DFT results

Co at the coincidence interface of Cu(111) with Mo(110), one solute atom per 1.11 nm², matched at 10:8 surface cells, rotated by 5.3°, Mo strained by 0.3% and -1.7% | PBEsol (remark: not checked against measurements; an idealized interface, with no sites tried inside the Mo) | min E$_{seg}$ vs. substitutional solute in bulk Cu (E$_{seg}$ < 0: segregation favored): -0.37 eV
reaction Ir(cod)(Cp)* → Ir(cyclo[CCH2CH2CHCHCH2CH2CH])(Cp)* + H* on Ir(111) precovered with 1.2 (Cp) per nm², 1.61 nm² cell, cod: 1,5-cyclooctadiene | rev-vdW-DF2 | length of the breaking C-H bond in the transition state: 1.67 angstrom | TS imaginary mode frequency with a frozen slab (absolute value): 824 1/cm | net Bader charge on the adsorbate in the activated complex: 0.07 e | ZPE correction to the forward barrier: -0.18 eV